Calculated properties

With LC-ωPBE-D3(BJ)/SMD//B3LYP-D4 with no outer waters, we obtain for the aqueous conversion of [Nb(O2)3(H2O)2]⁻ (roughly dodecahedral, singlet, ligand bound by 6 O) to [Nb(O2)3(H2O)]⁻ (capped octahedral, singlet, ligand bound by 6 O) (balanced by liquid water; ligand, in any protonation state: peroxide) (remark: not checked against measurements) a standard Gibbs free energy change at 25 °C of -11.3 kJ/mol.

With r2SCAN-D4/SMD//B3LYP-D4 with no outer waters, we obtain for the aqueous conversion of [Ce(C2H5O7P2)(OH)(H2O)4] (dodecahedral, singlet, ligand bound by 3 phosphoryl O, protonated at alcohol O and phosphoryl O) to [Ce(C2H5O7P2)(OH)(H2O)3] (pentagonal bipyramidal, singlet, ligand bound by 3 phosphoryl O, protonated at alcohol O and phosphoryl O) (balanced by liquid water; ligand, in any protonation state: 1-hydroxyethane-1,1-diphosphonate) (remark: not checked against measurements) a standard Gibbs free energy change at 25 °C of 1.3 kJ/mol.

With LC-ωPBE-D3(BJ)/SMD//B3LYP-D4 with no outer waters, we obtain for the aqueous conversion of [Ce(SO4)(H2O)7]²⁺ (tricapped trigonal prismatic, singlet, ligand bound by 2 sulfuryl O) to [Ce(SO4)(H2O)7]²⁺ (square antiprismatic, singlet, ligand bound by 1 sulfuryl O) (ligand, in any protonation state: sulfate) (remark: not checked against measurements) a standard Gibbs free energy change at 25 °C of -2.9 kJ/mol.

Calculations on the aqueous conversion of [MoO(HPO4)(H2O)4] (octahedral, singlet, ligand bound by 1 phosphoryl O, protonated at phosphoryl O) to [Mo(H2PO4)(OH)3(H2O)2] (octahedral, triplet, ligand bound by 1 phosphoryl O, protonated at phosphoryl O ×2) (balanced by liquid water; ligand, in any protonation state: phosphate) with ωB97M-V/SMD//B3LYP-D4 with 12 explicit outer waters and a learned potential's vibrations (remark: not checked against measurements; unsure by about 10 kJ/mol) yield a standard Gibbs free energy change at 25 °C of 21.0 kJ/mol.

With ωB97M-V/SMD//B3LYP-D4 with no outer waters, we obtain for the aqueous conversion of [Zr(C7H5O3)(OH)3(H2O)2] (distorted octahedral, singlet, ligand bound by 1 carboxyl O, protonated at phenolic O) to [Zr(C7H4O3)(OH)2(H2O)2] (octahedral, singlet, ligand bound by 1 carboxyl O and 1 phenolic O) (balanced by liquid water; ligand, in any protonation state: salicylate) (remark: not checked against measurements) a standard Gibbs free energy change at 25 °C of -4.3 kJ/mol.

With LC-ωPBE-D3(BJ)/SMD//B3LYP-D4 with no outer waters, we obtain for the aqueous conversion of [Cu(H2PO2)(H2O)2] (distorted T-shaped, singlet, ligand bound by 1 O) to [Cu(H2PO2)(H2O)] (linear, singlet, ligand bound by 1 O) (balanced by liquid water; ligand, in any protonation state: hypophosphite) (remark: not checked against measurements) a standard Gibbs free energy change at 25 °C of -4.6 kJ/mol.

Calculations on the aqueous conversion of [TiCl(OH)3(H2O)2]⁻ (distorted octahedral, doublet) to [TiCl(OH)3(H2O)]⁻ (trigonal bipyramidal, doublet) (balanced by liquid water) with r2SCAN-D4/SMD//B3LYP-D4 with no outer waters (remark: not checked against measurements) yield a standard Gibbs free energy change at 25 °C of -8.7 kJ/mol.

Calculations on the aqueous conversion of [Co(C2HO4)(H2O)5]²⁺ (octahedral, singlet, ligand bound by 1 carboxyl O, protonated at carboxyl O) to [Co(C2HO4)(H2O)4]²⁺ (octahedral, singlet, ligand bound by 2 carboxyl O, protonated at carboxyl O) (balanced by liquid water; ligand, in any protonation state: oxalate) with ωB97M-V/SMD//B3LYP-D4 with 12 explicit outer waters and a learned potential's vibrations (remark: not checked against measurements; unsure by about 10 kJ/mol; a structure keeps a stray imaginary mode) yield a standard Gibbs free energy change at 25 °C of 5.0 kJ/mol.